At the rev-vdW-DF2 level, the band of the antisymmetric Mo-Cl stretch of Cl bonded to Mo (one mode per cell) at the reacting site after the step O-H* + (O)2MoCl3* → (O)3MoCl2* + HCl (earlier: MoCl5 binds at O-H and loses Cl as HCl, then the grafted group loses Cl as HCl to another O-H) on amorphous SiO2 surface with 4.1 OH groups per nm² (slab model with a cell area of 1.5 nm²) (remark: such values missed their lab check in r2SCAN+rVV10; one small patch, and a learned potential made the glass; the product may have lower forms; less sure, as it couples to atoms that were held) shows a harmonic wavenumber of 396 cm^-1.